First-principles data

At the r2SCAN level, an In<sub>2</sub>NiPd(110) slab in Fm-3m (d<sub>slab</sub> = 9.0 Å) shows a surface energy per unit area of 0.90 J/m2. According to HSE06, Mn on the Ti site in AlTaTiC in P-6m2 (1 out of 8) has a density of states within about 0.4 eV of the Fermi energy of 0.247 states/eV per atom, a spin polarization P close to the Fermi level of 4.57 %, a total spin moment per cell of 3.537 Bohr magnetons and a maximum spin magnetic moment on a single atom of 3.751 Bohr magnetons. At the PET-OMat-S (machine-learned potential) level, InSc<sub>4</sub>C<sub>2</sub>S in P-6m2 shows a G<sub>H</sub> of 57.99 GPa, an E<sub>VRH</sub> of 142.7 GPa, an elastic stiffness coefficient c<sub>11</sub> of 196.8 GPa, an elastic stiffness coefficient c<sub>12</sub> of 55.84 GPa, an elastic stiffness coefficient c<sub>13</sub> of 32.84 GPa and an elastic stiffness coefficient c<sub>33</sub> of 164.0 GPa. At the r2SCAN+rVV10 level, a neutral vacant Ru site in Ag<sub>2</sub>RuSc<sub>3</sub> in P4/mmm (calculated in a cell of 24 atoms) shows a density of states within about 0.4 eV of the Fermi energy of 0.721 states/eV per atom.